Task: estimate the r2SCAN result for Zr3AsP2 (P6_3/mmc).
Answer: ħω_p 3.97 eV, rms Fermi velocity ⟨v_F²⟩^(1/2) 5.00 ×10⁵ m/s, ρ_0 × λ 16.3 ×10⁻¹⁶ Ω m², minimum unscreened plasma frequency 3.73 eV, maximum Drude plasma frequency 4.42 eV and product of bulk resistivity and mean free path (ρ_0λ) along the optimal axis 13.4 ×10⁻¹⁶ Ω m²